crystal, system, theory, remark, squared thickness-mode coupling factor k_t² [%]
wz-Al0.67Sc0.33N with a cation-site La concentration of 12.5%, "σ = 0, single SQS configuration, Al26Sc16La6N48", GGA-PBEsol, the same calculation in r2SCAN+rVV10 missed its lab check, 16.5
wz-GaN with a cation-site Lu concentration of 8.33%, "(0001) thin film under -3% biaxial strain, one quasirandom Ga44Lu4N48 supercell", GGA-PBEsol, not checked against measurements, 0.5
wurtzite Al0.67Sc0.33N with Gd on 2.08% of the cation sites, "stress-free, one quasi-random Al31Sc16GdN48 cell", HSE06 hybrid DFT, the same calculation in r2SCAN+rVV10 missed its lab check, 21.6
wz-ZnO with a cation-site Be concentration of 25%, "(0001) thin film under -3% biaxial strain, one quasirandom Zn36Be12O48 supercell", DFT-LDA, not checked against measurements; functionals disagree widely, 1.7
wurtzite AlN with Sr on 8.33% of the cation sites and Ti on 8.33% of the cation sites, "stress-free, one quasi-random Al40Sr4Ti4N48 cell", GGA-PBEsol, the same calculation in r2SCAN+rVV10 missed its lab check, 7.5
wurtzite ZnO with Li on 4.17% of the cation sites and B on 4.17% of the cation sites, "stress-free, one quasi-random Zn44Li2B2O48 cell", r2SCAN meta-GGA, not checked against measurements, 7.2
wz-AlN with a cation-site Er concentration of 50%, "σ = 0, single SQS configuration, Al24Er24N48", GGA-PBEsol, the same calculation in r2SCAN+rVV10 missed its lab check, 25.2
wurtzite AlN with La on 8.33% of the cation sites, "stress-free, one quasi-random Al44La4N48 cell", r2SCAN+rVV10, this method missed its lab check, 6.3
wurtzite GaN co-doped with Zn (8.33% of cation sites) and Ti (8.33% of cation sites), "σ = 0, single SQS configuration, Ga40Zn4Ti4N48", GGA-PBEsol, not checked against measurements, 1.9
wurtzite Al0.67Sc0.33N co-doped with Ca (4.17% of cation sites) and Si (4.17% of cation sites), "σ = 0, single SQS configuration, Al28Sc16Si2Ca2N48", r2SCAN meta-GGA, the same calculation in r2SCAN+rVV10 missed its lab check, 18.0
wurtzite AlN co-doped with In (16.7% of cation sites) and Gd (16.7% of cation sites), "σ = 0, single SQS configuration, Al32In8Gd8N48", r2SCAN+rVV10, this method missed its lab check, 7.2
wurtzite AlN co-doped with Li (12.5% of cation sites) and Hf (25% of cation sites), "σ = 0, single SQS configuration, Al30Hf12Li6N48", HSE06 hybrid DFT, the same calculation in r2SCAN+rVV10 missed its lab check, 31.6
wurtzite GaN with La on 33.3% of the cation sites, "stress-free, one quasi-random Ga32La16N48 cell", HSE06 hybrid DFT, not checked against measurements, 2.6
wurtzite Al0.75Sc0.25N co-doped with Mg (8.33% of cation sites) and Zr (8.33% of cation sites), "σ = 0, single SQS configuration, Al28Sc12Zr4Mg4N48", r2SCAN+rVV10, this method missed its lab check, 24.4
wz-GaN with a cation-site La concentration of 16.7%, "(0001) thin film under +1% biaxial strain, one quasirandom Ga40La8N48 supercell", r2SCAN meta-GGA, not checked against measurements, 2.6
wurtzite Al0.75Sc0.25N with Hf on 2.08% of the cation sites and C on 2.08% of the anion sites, "σ = 0, single SQS configuration, Al35Sc12HfCN47", r2SCAN+rVV10, this method missed its lab check, 18.1
"ZnO (wurtzite, P6_3mc)", (0001) thin film under -3% biaxial strain, GGA-PBEsol, not checked against measurements, 3.4
wurtzite AlN co-doped with Be (8.33% of cation sites) and Ti (8.33% of cation sites), "σ = 0, single SQS configuration, Al40Be4Ti4N48", GGA-PBEsol, the same calculation in r2SCAN+rVV10 missed its lab check, 9.6
wz-AlN with a cation-site Y concentration of 33.3%, "(0001) thin film under +1% biaxial strain, one quasirandom Al32Y16N48 supercell", r2SCAN meta-GGA, the same calculation in r2SCAN+rVV10 missed its lab check, 14.8
wurtzite GaN co-doped with Mg (25% of cation sites) and W (8.33% of cation sites), "σ = 0, single SQS configuration, Ga32Mg12W4N48", DFT-LDA, "not checked against measurements; the gap is narrow, which makes responses unsure", 3.8
wz-ZnO with a cation-site Mg concentration of 50%, "(0001) thin film under +1% biaxial strain, one quasirandom Zn24Mg24O48 supercell", r2SCAN meta-GGA, not checked against measurements, 20.1
"wurtzite GaN doped with Hf (12.5% of cation sites), charge-compensated by cation vacancies (4.17% of cation sites)", "σ = 0, single SQS configuration, Ga40Hf6N48", HSE06 hybrid DFT, not checked against measurements, 4.7
wurtzite GaN co-doped with Mg (16.7% of cation sites) and Si (16.7% of cation sites), "σ = 0, single SQS configuration, Ga32Mg8Si8N48", HSE06 hybrid DFT, not checked against measurements, 2.3
wz-Al0.75Sc0.25N with a cation-site La concentration of 16.7%, "(0001) thin film under -3% biaxial strain, one quasirandom Al28Sc12La8N48 supercell", DFT-LDA, the same calculation in r2SCAN+rVV10 missed its lab check, 4.4